Simulation summary

r²SCAN gives tetragonal intermetallic Y2Pd3AuGa4 in P-4m2 an electrons per atom (filled shells, Ga 4s) of 1.2, a band centre from the Fermi level (filled shells, Ga 4s) of -6.80 eV, an electrons per atom (filled shells, Ga 4p) of 2.3 and a band centre from the Fermi level (filled shells, Ga 4p) of -3.01 eV.

r²SCAN predicts that monoclinic gold scandium oxide (Au2ScO4) in C2/c has a gap slope with pressure of -2.1 meV/GPa, a calculated gap slope with log volume of 0.35 eV, a calculated least direct gap slope with log volume of 0.66 eV, a log moment slope with log volume of 0.20 and a hydrostatic bulk modulus of 164 GPa.

r²SCAN gives Y2Rh3Sb in P63/mmc a bulk modulus of 143 GPa.

r²SCAN gives tetragonal magnesium rhodium zinc boride (Mg2Rh5ZnB2) in P4/mbm a permittivity at 633 nm (ε1) of -0.98 and a permittivity at 633 nm (ε2) of 14.